Simulation summary

formula	case	functional	remark	result
3-atom Rh cluster on CH3-covered Si(111) with full coverage of one CH3 on each top-layer Si atom	lowest total energy among the structures sampled, no cluster-surface reaction	DFT-PBEsol	the same calculation in r2SCAN+rVV10 missed its lab check; may include a change of the surface itself; an atom lies within the surface; the lowest form lies wholly beneath the top layer; the flat form may be barely stable, or a saddle; the flat form isn't level	per-atom dissociation energy of the supported cluster into isolated adatoms 0.61 eV; E/atom above the bulk metal 0.13 eV; per-atom atomization energy of the supported cluster, to free atoms and the bare surface 6.55 eV
a 5-atom Ag cluster on bare Ge(100), with buckled dimers (p(2×2))	lowest form found, unreacted with the surface	rev-vdW-DF2	the same calculation in r2SCAN+rVV10 missed its lab check; may include a change of the surface itself	per-atom dissociation energy of the supported cluster into isolated adatoms 0.24 eV